First-principles data

Formula & Symmetry & System & Theory & Remark & Result \\
\hline
isolated neutral Mo–Tc atom pair & - & lowest electronic state found, classical scattering by the repulsive part of the potential, Tc striking Mo at rest, by laboratory energy & scalar-relativistic r2SCAN & not checked against measurements & nuclear stopping cross-section ε$_{n}$ at an incident energy of 202 eV 439 eV Å²; nuclear stopping cross-section ε$_{n}$ at an incident energy of 606 eV 896 eV Å²; nuclear stopping cross-section ε$_{n}$ at an incident energy of 2020 eV 1770 eV Å²; nuclear stopping cross-section ε$_{n}$ at an incident energy of 6061 eV 2820 eV Å² \\
dissociative electron capture by gaseous WO(OH) to give W(OH) + O⁻ & - & - & ωB97M-V//ωB97X-D3(BJ) & not checked against measurements; a ground state's spin is unsure & thermodynamic energy threshold E$_{thr}$ at 0 K 5.96 eV \\
gaseous Ir(O)H & - & name: hydridooxoiridium & binary-encounter-Bethe (BEB) theory on Hartree-Fock orbitals with an ωB97M-V threshold & not checked against measurements; Hartree-Fock's electronic state may differ from DFT's & electron collisional ionisation rate coefficient in a Maxwellian plasma with kT_e = 2 eV 2e-16 m³/s; electron collisional ionisation rate coefficient in a Maxwellian plasma with kT_e = 3 eV 1.6e-15 m³/s; electron collisional ionisation rate coefficient in a Maxwellian plasma with kT_e = 5 eV 1e-14 m³/s; electron collisional ionisation rate coefficient in a Maxwellian plasma with kT_e = 10 eV 5.2e-14 m³/s \\
amorphous Si3N4 with 4.3 NH2 and 4.3 NH per nm² & - & reaction N-H* + MoO2Cl2 → N-MoO2Cl* + HCl at a full inhibitor layer of CF3C2H4SH (bound by CF3C2H4SH + NH2* → C3H4SF3* + NH3; 3.4 per nm²), less one molecule per cell,, 1.16 nm² cell, gas at 10 Pa & transition-state theory on r2SCAN+rVV10 & not checked against measurements; its edge-sharing tetrahedra may be unusually reactive; one patch of a glass that a learned potential made; the reference layer relaxed to a lower form; the slab has a lower form; with estimated vibrations & k$_{B}$ T² d ln k$_{des}$/dT for the gaseous product at 400 °C 0.48 eV; log10(A$_{des}$ / s⁻¹) for the gaseous product at 400 °C 16.0; 400 °C desorption rate constant of the gaseous product, as log10(k/s⁻¹) 12.4 \\
cassiterite (stannic oxide) & - & O-site N (N$_{\mathrm{O}}$), neutral, 1 unpaired electron, 1e20 defects/cm³, 300 K, relaxation-time approximation & r2SCAN + T-matrix and Boltzmann transport & this method missed its lab check; leaves out scattering by the defect's spin or reorientation & phonon frequency at 50% thermal conductivity accumulation 3.0 THz; cutoff phonon mean free path for 50% accumulation of κ$_{lat}$ 78 nm \\
C (carbon) & Fd$\bar{3}$m & H interstitial neighboring a monovacancy (H$_{\mathrm{i}}$–V$_{\mathrm{C}}$), charge 0, spin 3/2, about C3v symmetry, nucleus: H with 1 C at 1.12 Å, part of the defect, 1.95 Å from the atom with the most spin & PBEsol on HSE06 geometries & a state with opposed spins is lower; not HSE06's ground state & isotropic ¹H HFCC a$_{iso}$ 14.3 MHz; ¹H dipolar hyperfine coupling T (A∥ = a$_{iso}$ + 2T) 6.28 MHz; spin-up minus spin-down electron count in the atom's Voronoi cell 0.189 electrons \\
gas-phase dissociative ionization e⁻ + GaCl2(Me-amd) → GaCl2⁺ + Me-amd + 2 e⁻ & - & Me-amd: N,N'-dimethylacetamidinato & PBE0-D3(BJ)//ωB97X-D3(BJ) & not checked against measurements & thermodynamic energy threshold E$_{thr}$ at 0 K 12.18 eV \\
aqueous [RuF(OH)(H2O)4]⁺ & - & octahedral, doublet & B3LYP-D4/C-PCM with no outer waters & - & maximum harmonic vibrational wavenumber 3809 1/cm \\